MnInTaO6 (No. 102) / r2SCAN+U shifted to the HSE06 gap / ordinary refractive index at 589 nm: 2.40 / refractive index for 589 nm light polarised parallel to the c-axis: 2.48
SnAs4Te7 (No. 164) / r2SCAN+rVV10 shifted to the HSE06 gap / ordinary refractive index at 589 nm: 4.57 / refractive index for 589 nm light polarised parallel to the c-axis: 5.77
C6H9ClN2O2 (No. 15) / r2SCAN+rVV10 shifted to the HSE06 gap / refractive index for 589 nm light polarised parallel to the c-axis: 1.59 / index of refraction for 589 nm light polarized perpendicular to the bc-plane: 1.77 / nb(589 nm): 1.81
LiEuBS3 (Pnma) / r2SCAN shifted to the HSE06 gap / na(589 nm): 2.75 / nb(589 nm): 2.64 / refractive index for 589 nm light polarised parallel to the c-axis: 2.90
C10H10Br4Cl2N2O2U (P-1) / r2SCAN+rVV10 shifted to the HSE06 gap / refractive index at 589 nm in a direction 27° from the a axis: 1.68 / refractive index for 589 nm light polarised at an angle of 44° to the b-axis: 1.85 / refractive index for 589 nm light polarised at an angle of 47° to the b-axis: 1.96
Cs2WBr4F2 (I4/mmm) / r2SCAN+U+rVV10 shifted to the HSE06 gap / ordinary refractive index at 589 nm: 1.94 / refractive index for 589 nm light polarised parallel to the c-axis: 1.78
RbSn3Cl7 (No. 12) / r2SCAN+rVV10 shifted to the HSE06 gap / refractive index at 589 nm at 25° to the c axis: 2.19 / refractive index at 589 nm in a direction 41° from the a axis: 2.27 / nb(589 nm): 2.38
Cd2ZnAsI3 (Pm) / r2SCAN+rVV10 shifted to the HSE06 gap / na(589 nm): 2.51 / refractive index for 589 nm light polarised parallel to the c-axis: 2.55 / nb(589 nm): 2.62
Li5OsO6 (No. 12) / r2SCAN shifted to the HSE06 gap / nb(589 nm): 0.17 / na(589 nm): 1.50 / refractive index at 589 nm normal to the ab plane: 2.38
Tl4La3YS8 (No. 166) / r2SCAN+rVV10 shifted to the HSE06 gap / ordinary refractive index at 589 nm: 2.72 / refractive index for 589 nm light polarised parallel to the c-axis: 2.76
BaCoO2 (P3121) / r2SCAN+U shifted to the HSE06 gap / ordinary refractive index at 589 nm: 2.03 / refractive index for 589 nm light polarised parallel to the c-axis: 2.04
BaIn2SnBr6 (R3) / r2SCAN+rVV10 shifted to the HSE06 gap / ordinary refractive index at 589 nm: 2.30 / refractive index for 589 nm light polarised parallel to the c-axis: 2.35
KBi4F13 (No. 82) / r2SCAN shifted to the HSE06 gap / ordinary refractive index at 589 nm: 1.77 / refractive index for 589 nm light polarised parallel to the c-axis: 1.78
PbSe3 (No. 11) / r2SCAN+rVV10 shifted to the HSE06 gap / nb(589 nm): 3.70 / refractive index at 589 nm at 30° to the c axis: 3.63 / refractive index at 589 nm in a direction 14° from the a axis: 4.71
Sr3Ga2As4 (No. 15) / r2SCAN+rVV10 shifted to the HSE06 gap / refractive index at 589 nm in a direction 45° from the a axis: 3.55 / refractive index at 589 nm at 44° to the c axis: 3.73 / nb(589 nm): 3.82
Tl2HgCl3F (Immm) / r2SCAN+rVV10 shifted to the HSE06 gap / na(589 nm): 2.05 / nb(589 nm): 2.12 / refractive index for 589 nm light polarised parallel to the c-axis: 2.21